Simulation summary

indium gallium zinc oxide (space group P2/m, #10), Co at the Ga position (Co_{Ga}), Ga and Zn ordered in rows, charge -1, spin 3/2, about Cs symmetry, nucleus: Co with 5 O at 2.00 to 2.26 Å, part of the defect and with the most spin by r2SCAN on HSE06 geometries (remark: not checked against measurements) -> CQ(⁵⁹Co) -55.2 MHz